DFT results

When the neutral point defect V$_{\mathrm{Sc}}$ (next to 3 Si and 3 Te) in Sc$_{8}$Si$_{3}$Te$_{4}$Se in R-3m, rhombohedral (32-site supercell, all Δμ = 0 relative to the elemental phases) is calculated with SevenNet-l3i5 (machine-learned potential), the defect formation enthalpy ΔH$_{f}$ is 3.51 eV. When a neutral I vacancy in K5PdO2I in P4/mmm (36-atom cell, from the pure elements) is calculated with DFT-LDA (remark: doubtful: it includes the strain energy of another functional's geometry), the defect formation enthalpy ΔH$_{f}$ is 4.99 eV. When the neutral point defect V$_{\mathrm{Pd}}$ (site 2 of 4) in Bi$_{2}$Pd$_{9}$Hf in P4/mmm, tetragonal (24-site supercell, all Δμ = 0 relative to the elemental phases) is calculated with HSE06 hybrid DFT (remark: doubtful: it includes the strain energy of another functional's geometry), the defect formation enthalpy ΔH$_{f}$ is 0.83 eV. We ran DFT-LDA on a neutral In-on-Sb antisite (site 2 of 2) in In4AsSb3 in P-1 (32-atom cell, from the pure elements) (remark: doubtful: it includes the strain energy of another functional's geometry) and found that its defect formation enthalpy ΔH$_{f}$ is -0.05 eV. We ran GGA-PBEsol on the neutral point defect La$_{\mathrm{Mn}}$ in Ir$_{3}$MnLa$_{2}$ in R-3m, rhombohedral (24-site supercell, all Δμ = 0 relative to the elemental phases) and found that its defect formation enthalpy ΔH$_{f}$ is 0.88 eV. We ran r2SCAN meta-GGA on the neutral point defect Ni$_{\mathrm{Sb}}$ (site 3 of 3) in Ni$_{3}$La$_{2}$MgSb$_{4}$ in P-4m2, tetragonal (30-site supercell, all Δμ = 0 relative to the elemental phases) and found that its defect formation enthalpy ΔH$_{f}$ is 2.26 eV. When the neutral point defect V$_{\mathrm{Ba}}$ in Ga$_{4}$AgAu$_{3}$Ba$_{2}$ in P-4m2, tetragonal (30-site supercell, all Δμ = 0 relative to the elemental phases) is calculated with r2SCAN+SOC (remark: doubtful: it includes the strain energy of another functional's geometry), the defect formation enthalpy ΔH$_{f}$ is 3.42 eV. When the neutral point defect O$_{\mathrm{i}}$ in SiP$_{2}$O$_{7}$ in P2$_{1}$/c, monoclinic (40-site supercell, all Δμ = 0 relative to the elemental phases) is calculated with GGA-PBEsol, the defect formation enthalpy ΔH$_{f}$ is 2.76 eV. When the neutral point defect Cl$_{\mathrm{Li}}$ in LiCl$_{2}$ in P-1, triclinic (supercell size: 24 atoms, chemical potential limit: Li-rich) is calculated with GGA-PBEsol, the defect formation enthalpy ΔH$_{f}$ is 6.09 eV. We ran HSE06 hybrid DFT on the neutral point defect Mn$_{\mathrm{i}}$ in MnCa$_{5}$Se$_{6}$ in C2/m, monoclinic (36-site supercell, all Δμ = 0 relative to the elemental phases) (remark: doubtful: it includes the strain energy of another functional's geometry) and found that its defect formation enthalpy ΔH$_{f}$ is 2.73 eV. We ran PET-OMAD-S (machine-learned potential) on a neutral Ta vacancy (8-fold site) in Ta5Si3N in P63/mcm (36-atom cell, from the pure elements) and found that its defect formation enthalpy ΔH$_{f}$ is 1.31 eV. We ran r2SCAN meta-GGA on the neutral point defect V$_{\mathrm{N}}$ (next to 3 Ta, 1 Ti and 2 Zr) in ordered Zr$_{0.5}$Ti$_{0.5}$TaN$_{2}$ in Pmm2, orthorhombic (32-site supercell, all Δμ = 0 relative to the elemental phases) and found that its defect formation enthalpy ΔH$_{f}$ is 3.10 eV. We ran r2SCAN meta-GGA on the neutral point defect Cr$_{\mathrm{i}}$ in CdCrO$_{6}$I in P312, trigonal (27-site supercell, all Δμ = 0 relative to the elemental phases) (remark: not the ground state; doubtful) and found that its defect formation enthalpy ΔH$_{f}$ is -1.36 eV. When a neutral Hf vacancy in rutile HfO2 in P42/mnm (24-atom cell, Hf-rich) is calculated with GGA-PBEsol (remark: doubtful: two programs disagree under PBEsol), the defect formation enthalpy ΔH$_{f}$ is 17.68 eV. We ran PET-MAD-S 1.6 (machine-learned potential) on a neutral B interstitial in Sc2NiIn8 in P4/mmm (33-atom cell, from the pure elements) and found that its defect formation enthalpy ΔH$_{f}$ is 1.93 eV. When the neutral point defect V$_{\mathrm{Si}}$ (site 2 of 3) in Si$_{6}$CGe$_{5}$ in P1, triclinic (36-site supercell, all Δμ = 0 relative to the elemental phases) is calculated with optB88-vdW (remark: doubtful: it includes the strain energy of another functional's geometry), the defect formation enthalpy ΔH$_{f}$ is 2.12 eV.